Crystal	Case	Theory	Remark	Result
polar orthorhombic (Pca21) ZrO2 with Sc on 6.25% of the cation sites and compensating vacancies on 1.56% of the O sites	(001) film at 0% biaxial strain, one quasi-random Zr30Sc2O63 cell, lowest unconstrained path found for polarization reversal in 32 formula units	r²SCAN	not checked against measurements; the path passes a structure below both polar states	ferroelectric switching barrier 30.3 meV per formula unit
wurtzite-type AlN with In substituting 16.7% of the cations in c-axis-oriented columns	stress-free, Al40In8N48 cell, uniform polarization reversal through the layered hexagonal structure	LDA	not checked against measurements	ferroelectric switching barrier 299.1 meV per formula unit; reaction energy of polarization switching, E_final − E_initial, without dopant rearrangement 0.0 meV per formula unit; ferroelectric polarization Ps along c, half of the total reversal 2P_s 131.2 μC cm⁻²